DFT results

DFT-r2SCAN predicts that the (100) surface of WRhPt (space group I4mm) (4.1 Å film) has a mean NN distance of 2.567 Å, an extent of the slab's atomic coordinates along the surface normal of 2.959 Å and a minimum nearest-neighbour distance of 2.411 Å.
DFT-HSE06 predicts that the (10-10) surface plane of Zr6RuIn (space group R-3, No. 148) (film thickness 9.3 Å) has a N(E) within ~0.2 eV of E_F of 0.724 states/eV per atom.
HSEsol predicts that a film, in (001) orientation, of Hf2O (~8 Å thick, outermost Hf replaced by Ti) has a computed band gap E_g of 0.00 eV.
DFT-r2SCAN gives a beryllium-on-copper substitution (Be_Cu) in chalcopyrite CuInSe2 (space group I-42d, No. 122) (10% Be substitution) a lattice constant a of 5.796 Å, a c lattice constant of 11.70 Å, an average distance from the dopant site to its 4 nearest neighbors of 2.287 Å and a volume change per atom of -0.009 %.
DFT-r2SCAN predicts that a zinc-on-cadmium substitution (Zn_Cd) (site 3 of 4) in Cd4Hg3Te7 (space group C2, No. 5) (1 out of 8) has an energy of substitution of 0.07 eV.
DFT-PBEsol predicts that Sc2In2Al3N7 (space group Cm, No. 8) (remark: doubtful) has a harmonic mean of the directional hole effective masses of 1.065 m_0.
DFT-r2SCAN predicts that RhCoHgGa (space group F-43m) has a computed band gap E_g of 0.00 eV.
DFT-HSE06 predicts that KAuTe2 (space group P4/mbm, No. 127) has a computed lowest direct band-gap energy E_dir of 1.652 eV.
DFT-HSE06 predicts that a neutral tellurium-on-cadmium antisite defect (Te_Cd) (next to 4 Se) in ordered Cd0.5Hg0.5Se0.5Te0.5 (space group P3m1, No. 156) (calculated in a cell of 32 atoms) has a computed gap between the highest occupied and lowest unoccupied levels of 0.097 eV, a total spin moment per cell of 0.000 Bohr magnetons and a largest atomic spin magnetic moment of 0.000 Bohr magnetons.
DFT-PBEsol predicts that InGaAlSb3 (space group Amm2) has a formation enthalpy of 0.02 eV atom⁻¹.
WC predicts that the (001) surface plane of BaTeS3 (space group Pnma, No. 62) (film thickness 11.0 Å) has an ionization potential (IP) of 4.61 eV.
DFT-HSE06 gives CdHgZnS3 (space group P2_1, No. 4) a computed largest E_g near the Fermi energy of 1.851 eV and a computed gap between the highest occupied and lowest unoccupied levels of 1.851 eV.
MACE-MPA-0 (machine-learned potential) gives Ir5RhCo8 (space group C2, No. 5) a formation enthalpy of 0.05 eV atom⁻¹.
PET-OMAD-S (machine-learned potential) predicts that the (100) surface plane of Rb2N3I (space group P4/mbm, No. 127) (film thickness 15.5 Å) has a surface formation energy of 0.15 J/m2.
DFT-PBEsol predicts that Sr4PoS3 (space group Pm-3m, No. 221) has a bulk modulus B_0 of 45 GPa.
DFT-r2SCAN predicts that a neutral Ga vacancy in HfRuPdGa (space group I-4m2) (32-atom cell, from the pure elements) has an E_form of 2.82 eV.
r²SCAN0 predicts that CdZn5S5Se (space group Cm, No. 8) has a computed largest E_g near the Fermi energy of 3.490 eV and a computed gap between the highest occupied and lowest unoccupied levels of 3.490 eV.
DFT-r2SCAN gives a neutral gallium-on-antimony antisite defect (Ga_Sb) (site 3 of 3) in ordered Ga0.6Al0.4P0.4Sb0.6 (space group Cm, No. 8) (calculated in a cell of 30 atoms) a computed largest E_g near the Fermi energy of 0.513 eV and a computed gap between the highest occupied and lowest unoccupied levels of 0.000 eV.
DFT (LDA) predicts that the (010) surface plane of Li3Tl2Br5 (space group C2/m, No. 12) (film thickness 6.3 Å) (remark: doubtful: it includes the strain energy of another functional's geometry) has a surface formation energy of 0.36 J/m2.
GAM predicts that the (010) surface plane of ordered Hg0.5Zn0.5S (space group Cm, No. 8) (film thickness 9.8 Å) has a computed lowest direct band-gap energy E_dir of 1.580 eV.
SOGGA gives the (11-20) surface plane of GdCuGe (space group P6_3/mmc, No. 194) (film thickness 8.4 Å) (remark: doubtful: it includes the strain energy of another functional's geometry) a surface formation energy of 1.69 J/m2.
rVV10 gives a phosphorus-on-selenium substitution (P_Se) (site 3 of 3) in ordered GaSe0.75S0.25 (space group Pmc2_1, No. 26) (1 out of 12) an energy of substitution of 1.30 eV.
r²SCAN+D3(BJ) gives neutral interstitial oxygen (O_i) in 6H-perovskite Ba3LaRu2O9 (30-atom supercell, referenced to the pure elements) (remark: doubtful: it includes the strain energy of another functional's geometry) an E_form of 0.59 eV.
SG4 predicts that MgCd2STe2 (space group P3m1, No. 156) has a harmonic mean of the directional hole effective masses of 0.236 m_0.
BEEF-vdW gives a selenium-on-iridium substitution (Se_Ir) in rutile IrO2 (6.25% Se substitution) a N(E) within ~0.4 eV of E_F of 0.513 states/eV per atom.
DFT-r2SCAN gives W2Ru5Co (space group Amm2, No. 38) a N(E) within ~0.4 eV of E_F of 0.881 states/eV per atom.
DFT-PBEsol gives La2PtSi2 (space group C2/m, No. 12) a N(E) within ~0.2 eV of E_F of 0.587 states/eV per atom, a Voigt–Reuss–Hill shear modulus of 41.40 GPa, a Young's modulus (Voigt–Reuss–Hill average) of 106.1 GPa, a ν_H of 0.281, a longitudinal sound speed in the polycrystalline material of 4.195 km s⁻¹ and a polycrystalline transverse sound velocity of 2.314 km s⁻¹.
DFT-HSE06 gives a (110) film of YScCu (about 12 Å thick (on the ordered crystal's own axes), with Zn for the outermost Cu) an E_vac − E_F of 3.32 eV.
DFT-r2SCAN gives the (001) surface plane of LaSe2 (space group P2_1/c, No. 14) (film thickness 12.6 Å) a mean NN distance of 2.764 Å, an extent of the slab's atomic coordinates along the surface normal of 10.96 Å and a minimum nearest-neighbour distance of 2.463 Å.
BEEF-vdW predicts that a (100) film of Y2RhNiAl (about 8 Å thick (on the ordered crystal's own axes)) has an E_vac − E_F of 3.69 eV.
DFT-PBEsol gives a manganese-on-gold substitution (Mn_Au) in Co3AuN (space group Pm-3m, No. 221) (1 out of 8) a lattice constant a of 3.767 Å, an average distance from the dopant site to its 12 nearest neighbors of 2.600 Å and a volume change per atom of -0.803 %.
PET-OMAD-S+D3(BJ) (machine-learned potential) gives CaV2O6 (space group C2/c, No. 15) a Voigt–Reuss–Hill shear modulus of 17.55 GPa, a Young's modulus (Voigt–Reuss–Hill average) of 44.85 GPa, a ν_H of 0.278, a longitudinal sound speed in the polycrystalline material of 4.469 km s⁻¹, a polycrystalline transverse sound velocity of 2.480 km s⁻¹ and a θ_D from elastic constants of 330.7 K.